Calculated properties

Ni6Co2MnFe3 [Pm]
functional: DFT-PBEsol
avg. NN distance at the Mn site (12 neighbors): 2.495 angstrom

Fe2MnRh6Ti3 [C2/m]
functional: DFT-PBEsol
remark: not the ground state
avg. NN distance at the Mn site (12 neighbors): 2.676 angstrom